Calculated properties

* CaRe2O6 (Pmc21): a learned potential, harmonic, on a structure that the potential relaxed and DFT didn't lowest zone-center optical phonon frequency (MLIP, imaginary shown as negative) 56 cm^-1, highest Γ-point phonon frequency without LO-TO splitting (machine-learning potential) 795 cm^-1, lowest cell-doubling zone-boundary phonon frequency (MLIP, imaginary modes shown as negative) 42 cm^-1, largest imaginary phonon frequency from a machine-learning potential (given as negative, 0 if none) 0 cm^-1, MLIP maximum phonon frequency 820 cm^-1, first moment of the normalised phonon DOS from a machine-learned potential 376 cm^-1
* H1 Ni3 O4 (C2/m, no. 12): r2SCAN+U computed min. direct gap 1.11 eV